ClCsFRb [P4mm], +1.5% uniaxial strain along [110] by PBE => V/N 35.9 A^3/atom